Formula  Space group  Method  Reflectivity (450 nm) [%]  Reflectivity (550 nm) [%]  Reflectivity (633 nm) [%]  Reflectivity (650 nm) [%]
Ca₃Ir₂Ga₄  C2/m, monoclinic  r2SCAN  49  47  47  48
PtAu₁₅  P6̄m2, hexagonal  r2SCAN  51  57  68  72
HfIr₂Au  P4/mmm, tetragonal  r2SCAN  57  51  50  50
LaPdZnGe2  I-4m2  r2SCAN  52  49  48  49
Ir₄Pt  Immm, orthorhombic  r2SCAN  75  74  76  76
Y₂ZnBi₄  P4̄m2, tetragonal  r2SCAN+rVV10  54  49  50  51
Ba4Se3Cl  I4/mmm  r2SCAN+rVV10  12  8  5  4
Ag₂HgGeTe₂S₂  Fmm2, orthorhombic  r2SCAN+rVV10  29  31  33  32
Ce₂CoIn₈  P4/mmm, tetragonal  r2SCAN  58  61  63  63
Mg2ZnGa  P4/mmm  r2SCAN  70  75  91  91
Ti₂TaBi  P4/mmm, tetragonal  r2SCAN  50  54  52  53
BaRhZn₄  Pmma, orthorhombic  r2SCAN  51  51  60  61